Calculated properties

formula & case & theory & remark & fraction of the band's vibrational character from the assigned motion [%] \\
\hline
surface-hydroxylated α-Al2O3(0001) with bridge-bonded OH at an areal density of 15.3 nm⁻² & band of the rock of CH3 bonded to Si (mixed with the bend of OH bonded to two Al; the higher in wavenumber of 2 such; 4 modes per cell) at the reacting site after the step O-H* + SiMe2(NMe2)2 → O-SiMe2(NMe2)* + HNMe2, lateral cell size 1.4 nm² & r2SCAN+rVV10 & the product may have lower forms & 63 \\